Computed values

crystal, symmetry, case, functional, result
Nb5Si3, "Fmmm, #69", -, optB88-vdW, DOS within ~0.4 eV of EF 0.429 states/eV per atom
Sc2FeAu, "P4/mmm, #123", "neutral iron on the gold site (Fe_Au), 32 atoms/cell", rev-vdW-DF2, DOS within ~0.4 eV of EF 0.807 states/eV per atom; spin polarization near the Fermi level -10.98 %; M_tot per cell 0.901 μ_B; maximum atom-resolved spin moment 1.088 μ_B